Simulation summary

compound  space group  theory  result
santarosaite (CuB₂O₄)  -  r²SCAN  electron DOS mass mde 22 mₑ; CB effective density of states at 300 K 2.6e+21 per cm³; CB1–CB2 separation within the CBM spin channel 0.38 eV; energy of the opposite-spin conduction band minimum above the CBM 0.01 eV; valence-band hole effective mass 2.9 mₑ; density-of-states mass md* for holes 2.6 mₑ
tetragonal SiO₂  I4̄2d  r²SCAN  electron DOS mass mde 0.55 mₑ; CB effective density of states at 300 K 1e+19 per cm³; splitting between the lowest and second-lowest conduction bands 3.09 eV; valence-band hole effective mass 4.3 mₑ; density-of-states mass md* for holes 6.7 mₑ; effective density of states in the valence band at 300 K 4.3e+20 per cm³
trigonal Fr₃Cl₂F  P3̄m1  r2SCAN+rVV10  electron DOS mass mde 0.35 mₑ; CB effective density of states at 300 K 5.1e+18 per cm³; splitting between the lowest and second-lowest conduction bands 1.19 eV; valence-band hole effective mass 4.3 mₑ; density-of-states mass md* for holes 13 mₑ; effective density of states in the valence band at 300 K 1.2e+21 per cm³
monoclinic Zn₂LiNaBr₆  C2/c  r2SCAN+rVV10  electron DOS mass mde 0.38 mₑ; CB effective density of states at 300 K 5.8e+18 per cm³; splitting between the lowest and second-lowest conduction bands 0.81 eV; valence-band hole effective mass 1.7 mₑ; density-of-states mass md* for holes 4.3 mₑ; effective density of states in the valence band at 300 K 2.2e+20 per cm³